Calculated properties

According to LAK on r2SCAN geometries, an O atom (bonded to 2 In and 1 Zn; 2.69 Å from the defect) at interstitial H (charge -1; as a hydroxyl; nearest metals Zn at 2.4 Å, In at 2.7 Å, Zn at 2.8 Å, In at 2.9 Å and In at 2.9 Å) in low-density non-crystalline InGaZnO<sub>4</sub> (mass density 5.24 g/cm³) (remark: such values missed their lab check; a learned potential made the glass; it may ionize in a larger cell; metals trap two of the electrons, and in HSE06 such forms are almost never as stable as charge +1) has a ¹⁷O quadrupole coupling constant (C_Q) of 3.29 MHz.